Simulation summary

[hybrid DFT (HSE06)] Zn3AsBr2I (space group #6), neutral Br vacancy (3-fold site), 28-site supercell, all Δμ = 0 relative to the elemental phases (remark: doubtful: it includes the strain energy of another functional's geometry): formation energy = 3.9 eV
[MS0] Ba2YbBiO6 (space group #148), neutral H interstitial defect, 30-site supercell, all Δμ = 0 relative to the elemental phases (remark: doubtful: it includes the strain energy of another functional's geometry): formation energy = 1.0 eV
[DFT (r2SCAN)] AgZn4 (space group #139), neutral Zn vacancy (next to 12 Zn), in the silver-rich limit, using a cell of 25 atoms (remark: doubtful): formation energy = 0.4 eV
[r2SCAN+SOC] CaScPt2Ga2 (space group #164), neutral antisite Pt on the Ga sublattice, 36-site supercell, all Δμ = 0 relative to the elemental phases (remark: doubtful: it includes the strain energy of another functional's geometry): formation energy = 0.5 eV
[optPBE-vdW] Li2Cu2TeO6 (space group C2/m), neutral Xe interstitial, 33-atom cell, from the pure elements (remark: doubtful: it includes the strain energy of another functional's geometry): formation energy = 6.8 eV
[vdW-DF3-opt1] Sr4Cu3Ga (space group #25), neutral Sr vacancy (next to 7 Cu and 6 Sr), 32-site supercell, all Δμ = 0 relative to the elemental phases (remark: doubtful: it includes the strain energy of another functional's geometry): formation energy = 1.9 eV
[DFT (r2SCAN)] In5N2PAs2 (space group Imm2), neutral N vacancy, 30-atom cell, from the pure elements: formation energy = 1.1 eV
[PET-OMAD-S (machine-learned potential)] HfZrRuRh (space group #216), neutral antisite Zr on the Hf sublattice, 32-site supercell, all Δμ = 0 relative to the elemental phases: formation energy = 0.2 eV
[optB88-vdW] WCo2Ni (space group #123), neutral antisite Co on the W sublattice, 32-site supercell, all Δμ = 0 relative to the elemental phases (remark: doubtful: it includes the strain energy of another functional's geometry): formation energy = 0.5 eV
[PET-MAD-S 1.6+D3(BJ) (machine-learned potential)] W2S3Te (space group #156), neutral antisite S on the Te sublattice (site 2 of 2), 36-site supercell, all Δμ = 0 relative to the elemental phases: formation energy = -1.9 eV
[r2SCAN+D3(BJ)-ATM] Sr2Mg5Si3 (space group #99), neutral antisite Si on the Mg sublattice (8-fold site), 30-site supercell, all Δμ = 0 relative to the elemental phases (remark: doubtful: it includes the strain energy of another functional's geometry): formation energy = 0.6 eV
[vdW-DF-C09] PbGe2Br6 (space group #166), neutral native Ge interstitial, 36-site supercell, all Δμ = 0 relative to the elemental phases (remark: doubtful: it includes the strain energy of another functional's geometry): formation energy = 2.3 eV
[DFT-PBEsol] YSc2Zn (space group P4mm), neutral Sc vacancy (13-fold site), 32-atom cell, from the pure elements: formation energy = 1.9 eV
[r2SCAN+SOC] TaIr7 (space group Fm-3m), neutral Ta vacancy, 32-atom cell, Ir-rich (remark: doubtful): formation energy = 0.8 eV
[vdW-DF3-opt2] La2Ir5B4 (space group #69), neutral B vacancy, 33-site supercell, all Δμ = 0 relative to the elemental phases (remark: doubtful: it includes the strain energy of another functional's geometry): formation energy = 1.0 eV
[hybrid DFT (HSE06)] Sn4Ge3Si5 (space group Pm), neutral Si interstitial, 24-atom cell, from the pure elements (remark: doubtful: it includes the strain energy of another functional's geometry): formation energy = 3.3 eV